{"compound": "fluorinated (-111) surface of monoclinic HfO2 with 18.3 F atoms per nm²", "system": "surface F atom (bonded to Hf, and to B of the adsorbate; 0.5 Å below the adsorbate-free surface's top heavy atom) beside intact adsorbed BF3, coverage = 0.76/nm2", "method": "r²SCAN on r²SCAN+rVV10 geometries", "remark": "the surface is metastable, as it has a lower form; a bond of the surface opens", "Bader charge on F in the ground state [e]": -0.78, "net Bader charge of the core-ionized fluorine atom, core-hole charge included [e]": -0.03}